Calculated properties

## Rh2CuAl3 (P3m1)
rMS-RPBEl results
density of states N(E) averaged over approximately EF ± 0.2 eV: 0.523 states/eV per atom

## CsCl-type RhHf
DFT-LDA results
density of states N(E) averaged over approximately EF ± 0.2 eV: 0.909 states/eV per atom
average Fermi velocity: 5.571 10⁵ m/s

## WCu2Ni (P4/mmm)
r2SCAN+rVV10 results
density of states N(E) averaged over approximately EF ± 0.2 eV: 1.224 states/eV per atom
average Fermi velocity: 2.690 10⁵ m/s

## Zr2RuRh (Fm-3m)
hybrid DFT (HSE06) results
density of states N(E) averaged over approximately EF ± 0.2 eV: 0.582 states/eV per atom
average Fermi velocity: 5.296 10⁵ m/s

## Y2Fe4Si3Ge (Amm2), -1.2% biaxial strain in the (001) plane
hybrid DFT (HSE06) results
density of states N(E) averaged over approximately EF ± 0.2 eV: 0.381 states/eV per atom
energy relative to the unstrained structure: 4.798 meV atom⁻¹
direction-averaged in-plane stress σip (positive for tension): -4.332 GPa

## Zr3NiPdCuAl3 (P-6)
DFT (PBEsol) results
density of states N(E) averaged over approximately EF ± 0.2 eV: 0.601 states/eV per atom
Voigt–Reuss–Hill shear modulus: 59.65 GPa
polycrystalline Young's modulus (Hill): 157.0 GPa
stiffness matrix element C11: 214.7 GPa
stiffness matrix element C12: 83.97 GPa
stiffness matrix element C13: 127.6 GPa

## SrZn2SnGe (I4mm), on the lattice of SrZn2GaGe
DFT-LDA results
density of states N(E) averaged over approximately EF ± 0.2 eV: 0.340 states/eV per atom

## Li3AgTe (P63/m)
SOGGA results
density of states N(E) averaged over approximately EF ± 0.2 eV: 0.292 states/eV per atom

## In2AlP2As (P-3m1)
hybrid DFT (HSE06) results
density of states N(E) averaged over approximately EF ± 0.2 eV: 0.318 states/eV per atom
Voigt–Reuss–Hill shear modulus: 18.69 GPa
polycrystalline Young's modulus (Hill): 52.36 GPa
stiffness matrix element C11: 131.9 GPa
stiffness matrix element C12: 70.50 GPa
stiffness matrix element C13: 64.58 GPa

## Z-phase NbCrN, -1% uniaxial strain along [001]
OFR2 results
density of states N(E) averaged over approximately EF ± 0.2 eV: 0.383 states/eV per atom
energy relative to the unstrained structure: 1.856 meV atom⁻¹
tension-positive uniaxial stress: -5.018 GPa

## Ru3IrGeSi3 (R3)
r2SCAN+rVV10 results
density of states N(E) averaged over approximately EF ± 0.2 eV: 0.589 states/eV per atom

## Pb2Si5C (Cmm2), on the lattice of Sn2Si5C
DFT (PBEsol) results
density of states N(E) averaged over approximately EF ± 0.2 eV: 0.260 states/eV per atom